the gas-phase dissociative ionization e⁻ + ZrMe(OMe) → Zr(OMe)⁺ + CH3 + 2 e⁻ by r2SCAN-D4//ωB97X-D3(BJ) (remark: not checked against measurements; a ground state's spin is unsure) => thermochemical onset at 0 K 8.62 eV
clean (2×2)-reconstructed GaN(0001) with gallium adatoms, reaction H2O(g) → OH* + H* (dissociative adsorption; OH goes to the Ga rest atom and H to the Ga adatom) at an adatom and the nearest rest atom (bare Ga and bare Ga), 1.05 nm² slab cell by transition-state theory on RPBE//r2SCAN+rVV10 (remark: r2SCAN+rVV10 missed its lab check on barriers) => lg(r/s⁻¹) per free surface site, gas → TS, 1 Torr, 900 °C 2.5, lg(r/s⁻¹) per free surface site, gas → TS, 1 Torr, 1100 °C 2.6, base-10 logarithm of the rate constant (s⁻¹) at 700 °C, with the adsorbed state as the initial state 10.1, base-10 logarithm of the rate constant (s⁻¹) at 900 °C, with the adsorbed state as the initial state 10.6, base-10 logarithm of the rate constant (s⁻¹) at 1100 °C, with the adsorbed state as the initial state 11.0
acid hydrolysis of the Si–O bond in the SiO₂ cluster model Si(OH)₂F-OSiH₃ by aqueous H₃O⁺, associative attack at 1 molar etchant, with 2 more water molecules included explicitly by DLPNO-CCSD(T)/CBS//B3LYP-D4 plus ωB97M-V/SMD solvation (remark: this method missed its lab check; in ωB97M-V/SMD it lies below a neighboring minimum, so is no barrier from that side; the vibrations don't confirm a saddle; probably too high, as the hydronium must stay beside the bond) => Gibbs energy ΔG of transition state 2 (transfer of hydrogen) relative to the infinitely separated reactants at 25 °C 80.6 kJ/mol
clean Ir(111), Al atom (in AlCl2; bonded to 2 Cl, and to 3 Ir of the surface) of the adsorbed product of the step AlCl3 → AlCl2* + Cl*, adsorbate coverage of 0.98 per nm² by PBEsol ΔSCF on r2SCAN+rVV10 geometries (remark: not checked against measurements; the product may have lower forms) => Al 2p3/2 BE shift from Al with 3 bonded Cl neighbors in AlCl₃ vapor (WF of the adsorbate-free surface added) -3.75 eV
interstitial H in a-InGaZnO₄ at a reduced density of 4.75 g/cm³, 168-atom cell, configuration 6, Fermi energy at the conduction band edge, ½H₂ reference by HISS (remark: a learned potential made the glass; the activation energy is too high, to judge by measurements) => formation plus migration energy for long-range diffusion, from the lowest-energy site, charge state +1 0.88 eV
the aqueous cleavage of the Si-O bond of Si(OSi(OH)3)(OH)2-OSi(OH)3 (a cluster model of SiO2) by OH⁻, 3 further explicit waters, etchant at 1 mol/L, associative path by ωB97M-V/C-PCM//B3LYP-D4 (remark: this method missed its lab check; the change with temperature is unreliable) => common logarithm of the transition-state theory (TST) rate per bond per second in 1 molar etchant at 80 °C 5.4
CH₃I(a) → CH₃(a) + I(a) on the Si-terminated (111) face of NiSi₂ by optB88-vdW//rev-vdW-DF2 (remark: not checked against measurements) => ΔE_rxn (species adsorbed separately) -1.92 eV
D022 Al3Hf(112) with 16.4 O atoms per nm², deposited at random and annealed, 2 structures sampled and averaged, surface repeat unit of 116 Å² by LAK + Boltzmann transport (remark: the same calculation in r2SCAN missed its lab check on pure metals) => surface diffuseness 1 − p (0 = fully specular) 0.875, Δρ·d per surface, thick-film limit, averaged over current directions 23.14 μΩ cm nm, (ρ − ρ_bulk)·d per surface of a thick film, current parallel to [111̄] 26.39 μΩ cm nm, (ρ − ρ_bulk)·d per surface of a thick film, current parallel to [11̄0] 19.87 μΩ cm nm
H₂S adsorbed on the clean Co(0001) surface, molecular adsorbate, areal density 1.19 nm⁻² by r2SCAN+rVV10 (remark: at best metastable, as a reacted form is lower in r2SCAN+rVV10) => length of the shortest adsorbate-to-surface S-Co bond 2.21 Å, largest change in d(S–H) from the free to the adsorbed molecule 0.020 Å
porous low-k organosilicate glass (SiCOH) with two methyl groups per three Si atoms (simulated as Si₂₇C₁₈O₄₅H₅₄), reaction Si-CH3 + HCl → Si-Cl + CH4 of one molecule with one Si-CH3 bond, at one 1.84 Å bond picked for a low transition state, with the attacked Si bonded to O at 1.61, O at 1.63, O at 1.63 and C at 1.84 Å, and the leaving C to 3 H and 1 Si at angles of 111°, 111° and 112° to the bond by r2SCAN on r2SCAN+rVV10 geometries (remark: not checked against measurements; the glass is a bond-switching model) => E(pre-reaction complex) − E(empty glass) − E(free molecule) -0.26 eV
gaseous MnF3, name: manganese trifluoride by r2SCAN-D4//ωB97X-D3(BJ) (remark: not checked against measurements; the double hybrid and the other functionals disagree) => ionization energy without geometry relaxation 11.75 eV
clean W(110), trimethylaluminium adsorbed on a full inhibitor layer of bis(dimethylamino)dimethylsilane (bound by SiMe2(NMe2)2 → SiC4H12N* + C2H6N*; 1.3 per nm²), 1.48 nm² supercell, gas pressure 10 Pa by transition-state theory on optB88-vdW//r2SCAN+rVV10 (remark: not checked against measurements; with estimated vibrations) => log₁₀ of the equilibrium fractional surface coverage of the undissociated molecule at 250 °C, reactions excluded -6.9